DFT results

[HSE06+SOC] Mg2O4Pd in Cmmm, no. 65, p-type transport: 300 K Seebeck coefficient when doped to 1e+18 carriers per cubic centimeter = 594 μV K⁻¹, 300 K Seebeck coefficient when doped to 1e+19 carriers per cubic centimeter = 396 μV K⁻¹, 300 K Seebeck coefficient when doped to 1e+20 carriers per cubic centimeter = 208 μV K⁻¹, 300 K Seebeck coefficient when doped to 1e+21 carriers per cubic centimeter = 83 μV K⁻¹
[r²SCAN+rVV10] CdIn4P4Se in R3m: square root of the per-axis mean-square displacement (MSD) of Cd at 298 K = 0.138 Å, square root of the per-axis mean-square displacement (MSD) of In at 298 K = 0.107 Å, square root of the per-axis mean-square displacement (MSD) of P at 298 K = 0.102 Å, square root of the per-axis mean-square displacement (MSD) of Se at 298 K = 0.119 Å